Calculated properties

* SnSc$_2$As (No. 166), lutetium substituting for scandium ($\mathrm{Lu_{Sc}}$), 1 in 14: DFT (PBEsol) near-Fermi-level density of states (DOS, window half-width ≈ 0.4 eV) 0.368 states/eV per atom
* C49 ZrSi$_2$: r²SCAN+SOC near-Fermi-level density of states (DOS, window half-width ≈ 0.4 eV) 0.255 states/eV per atom